Calculated properties

- amorphous SiO$_{2}$ with 4.1 OH/nm², band of the Si-O stretch of OH bonded to Si (mixed with the motion of the slab's own bonds; the 3rd highest in wavenumber of 3 such; 2 modes per cell) at the reacting site after the step O-SiHCl2* + H2O → O-SiHCl(OH)* + HCl (earlier: SiHCl3 binds at O-H and loses Cl as HCl), 1.5 nm² surface cell: PBEsol (remark: one small patch, and a learned potential made the glass; the product may have lower forms) average length of the stretching bonds 1.630 Å
- (001) face of silicon (2×1 structure, rest of the surface covered with H), band of the Si-H stretch of SiH2 bonded to two Si (the lower in wavenumber of 2 such; one mode per cell) at the reacting site before the step Cl* + H* → HCl(g) (with both atoms from the first of two neighbouring top atoms that aren't dimerised (SiH-Cl and SiH-H); each site atom also has an outer H), 2.4 nm² surface cell: rev-vdW-DF2 average length of the stretching bonds 1.504 Å
- β-Si3N4(0001) with 6.0 NH2 and 6.0 NH per nm², band of the antisymmetric N-H stretch of hydrogen-bonded NH2 bonded to Si (one mode per cell) at the reacting site after the step N-H* + HfCp(NMe2)3 → N-Hf(C5H5)(NMe2)2* + HNMe2, 1.5 nm² cell: r²SCAN+rVV10 (remark: the product may have lower forms) average length of the stretching bonds 1.013 Å, Cartesian force constant of the bonded pair projected onto the bond axis 41.1 eV/Å², H···N hydrogen-bond length 2.20 Å
- hydroxyl-terminated α-Al$_{2}$O$_{3}$(0001) (15.3 μ-OH/nm²), band of the symmetric Mo-F stretch of F bonded to Mo (mixed with the Al-O stretch of OH bonded to two Al; bend of OH bonded to two Al; one mode per cell) at the reacting site after the step O-H* + MoF6 → O-MoF5* + HF, 1.4 nm² surface cell: r²SCAN+rVV10 (remark: the product may have lower forms) average length of the stretching bonds 1.865 Å, Cartesian force constant of the bonded pair projected onto the bond axis 21.5 eV/Å², contribution of the assigned motion to the band 27 %